DFT results

| formula | symmetry | functional | remark | mixing energy relative to HfTa<sub>2</sub>Nb<sub>2</sub>C<sub>5</sub> and HfMo<sub>2</sub>Nb<sub>2</sub>C<sub>5</sub> in the Imm2 structure [meV per atom] |
|---|---|---|---|---|
| HfTaMoNb2C5 | Imm2 | LDA (VWN) | doubtful: it includes the strain energy of another functional's geometry | -1.283 |